Calculated properties

We ran r2SCAN ΔSCF on r2SCAN+rVV10 geometries on a C atom (bonded to 3 H and N; one of 8 alike) of intact adsorbed Sn(NMe2)4 on amorphous InGaZnO$_{4}$ surface with OH at an areal density of 6.9 nm⁻² (coverage 0.86 per nm²) (remark: not checked against measurements; one small patch, and a learned potential made the glass; the surface is metastable, as it has a lower form; at best metastable, as a reacted form is lower) and found that its C 1s BE shift vs. C bonded to 3 H and N in Sn(NMe2)4(g) is -0.41 eV, its C 1s core-level shift in the initial-state approximation, referenced to C bonded to 3 H and N in gaseous tetrakis(dimethylamino)tin is 0.83 eV and its final-state (screening) part of the C 1s shift (relative to C bonded to 3 H and N in gaseous Sn(NMe2)4) is -1.24 eV.
When diffusion of the Al self-interstitial along the coincidence interface of Al3Sc(111) with Ta-terminated WC-type TaN(0001) (matched at 1:4 surface cells, rotated by 0°, TaN strained by -1.6% and -1.6%) is calculated with RPBE (remark: the same calculation in r2SCAN missed its lab check; an idealized interface), the E$_{seg}$ relative to the same defect in bulk Al$_{3}$Sc (negative = bound) is -0.94 eV.
When a single Au atom adsorbed at an A-type, square-microfaceted step of Al(111) is calculated with transition-state theory on RPBE with r2SCAN+rVV10's prefactor (remark: the same calculation in r2SCAN+rVV10 missed its lab check on barriers; only a scale, as the barrier is under 3 kT), the terrace hopping rate per path at 400 °C is 1.3e+11 s⁻¹.
We ran r2SCAN+rVV10 on a C atom (in C6H6, which has no bond to the surface; bonded to H and 2 C; one of 6 alike) of reacted (benzene)(1,3-cyclohexadiene)ruthenium (split into C6H8Ru (on Mo and O) and C6H6 (with no bond to the surface)) on Mo(110)-(2×1) with 0.5 ML of O in threefold hollow sites (coverage 0.89 per nm²) (remark: other products may be lower) and found that its bond distance R(C–H) is 1.08 Å, its shortest C–C bond length is 1.39 Å, its longest C–C bond is 1.40 Å and its vertical distance above the highest heavy atom of the adsorbate-free surface is 2.0 Å.
When Sb on Al's site in zinc-blende AlP (space group F-43m) (neutral, 1e20 defects/cm³) is calculated with r2SCAN + T-matrix and Boltzmann transport (remark: this method missed its lab check), the lattice thermal conductivity κ$_{L}$ at 300 K in the mass-only approximation for defect scattering is 46.3 W/m·K and the κ$_{L}$ (300 K, defect IFC perturbation only) is 37.7 W/m·K.
We ran ωB97M-V//ωB97X-D3(BJ) on gaseous Rh(MeCp)(C2H4)⁻ (anion of: (ethylene)(methylcyclopentadienyl)rhodium) and found that its lowest-energy spin multiplicity is 2.
When the gas-phase ion-pair formation e⁻ + SiH3CH2SiH2Me → CH3SiH2CH2SiH2⁺ (rearranged) + H⁻ + e⁻ (parent molecule: 1,3-disilabutane) is calculated with B2GP-PLYP-D3(BJ)//ωB97X-D3(BJ) (remark: not checked against measurements), the 0 K thermochemical limit for the reaction is 9.57 eV.
When an O atom (bonded to 2 Ga and 1 Zn; 2.87 Å from the defect) at an O vacancy holding one H (charge +1; as H on metal; the missing O was bonded to 3 Ga; nearest metals Ga at 1.9 Å, Ga at 2.3 Å, Ga at 2.3 Å, Zn at 2.5 Å and Ga at 3.4 Å) in amorphous In-Ga-Zn-O (In:Ga:Zn = 1:2:1) is calculated with r2SCAN (remark: such values missed their lab check; a learned potential made the glass), the nuclear quadrupole coupling constant C_Q of ¹⁷O is 4.56 MHz and the EFG asymmetry parameter η is 0.49.